Calculated properties

compound	space group	case	theory	remark	result
Co$_{2}$AlGe	Fm-3m	-	HSEsol	-	D(E) averaged from about 0.4 eV below to about 0.4 eV above E$_{F}$ 0.227 states/eV per atom; electron spin polarization in an energy window around E$_{F}$ 8.01 %; largest atomic spin magnetic moment 0.995 μB
Fe6Co2PdNi3	P2/m	neutral Ni-on-Fe antisite (next to 3 Co, 4 Fe, 3 Ni and 2 Pd), 24-atom cell	r2SCAN	-	D(E) averaged from about 0.4 eV below to about 0.4 eV above E$_{F}$ 0.715 states/eV per atom; electron spin polarization in an energy window around E$_{F}$ -62.26 %; net spin magnetisation per cell 43.04 μB; largest atomic spin magnetic moment 2.952 μB
La3Rh2In2Ga	Amm2	-	LDA	doubtful: it includes the strain energy of another functional's geometry	E$_{form}$ -0.64 eV/atom
MgPt$_{2}$In	I4/mmm	-	r2SCAN+rVV10	-	D(E) averaged from about 0.2 eV below to about 0.2 eV above E$_{F}$ 0.231 states/eV per atom; mean Fermi speed 10.63 10⁵ m/s